{"compound": "Ba2Al4Si3Ge", "space_group": "C222", "method": "HSEsol", "electronic DOS in a window of about ±0.4 eV centered on the Fermi energy [states/eV per atom]": 0.265}
{"compound": "YFeF6", "space_group": "C2/m", "method": "SCAN+rVV10", "maximum spin magnetic moment on a single atom [μB]": 4.290}
{"compound": "D022 vanadium trialuminide", "space_group": "I4/mmm", "method": "LDA", "electronic DOS in a window of about ±0.4 eV centered on the Fermi energy [states/eV per atom]": 0.285}
{"compound": "wurtzite silicon carbide", "system": "S substitutional on C, 1 in 18", "method": "r2SCAN", "lattice parameter a [Å]": 3.105, "cell length c [Å]": 5.094, "mean dopant–neighbour distance over the 4 closest atoms [Å]": 2.220, "relative change in mean atomic volume [%]": 2.962}
{"compound": "La4Si2Sb", "space_group": "I-42d", "system": "Ni substitutional on Si, 1 in 8", "method": "r2SCAN", "lattice parameter a [Å]": 9.524, "cell length c [Å]": 9.337, "mean dopant–neighbour distance over the 8 closest atoms [Å]": 3.204, "relative change in mean atomic volume [%]": -0.427}
{"compound": "Cd3HgS4", "space_group": "P1", "system": "neutral Cd vacancy (site 4 of 6), 32-atom cell", "method": "LDA", "calculated maximum bandgap in the neighbourhood of the Fermi energy [eV]": 0.797, "calculated HOMO-LUMO energy gap ΔE_HL [eV]": 0.000}
{"compound": "WAlO4", "space_group": "C2/m", "method": "DD-PBE0", "calculated maximum bandgap in the neighbourhood of the Fermi energy [eV]": 2.610, "calculated HOMO-LUMO energy gap ΔE_HL [eV]": 2.610}
{"compound": "CaCuF5", "space_group": "C2/c", "system": "O substitutional on F (site 1 of 3), 10% O", "method": "LDA", "remark": "not the ground state; doubtful", "total spin moment per cell [μB]": 0.000, "maximum spin magnetic moment on a single atom [μB]": 0.000}
{"compound": "AlBAs2 (100) surface", "space_group": "P-4m2", "system": "12.8 Å film", "method": "PBEsol", "remark": "doubtful", "WF [eV]": 4.7}
{"compound": "CaInN", "space_group": "P4/nmm", "system": "neutral Ca vacancy, 24-atom cell, from the pure elements", "method": "r2SCAN+D3(BJ)", "E_form [eV]": 5.7}
{"compound": "Sr2Zr3O8", "space_group": "C2/m", "method": "BEEF-vdW", "calculated direct band gap [eV]": 4.236}
{"compound": "PdAu (100) surface", "space_group": "Pmma", "system": "11.7 Å film", "method": "optB88-vdW", "electronic DOS in a window of about ±0.2 eV centered on the Fermi energy [states/eV per atom]": 0.854}